V2Ta Laves phase [Fd-3m] by AM05 -> formation energy -0.11 eV/atom
MoNb [Pm-3m], (1+1) SL by PBE -> formation energy -0.13 eV/atom
MoTiN2 [P63/mmc] by r2SCAN+SOC -> formation energy -1.08 eV/atom
Ta2HfC3 [I4/mmm] by r2SCAN -> formation energy -0.88 eV/atom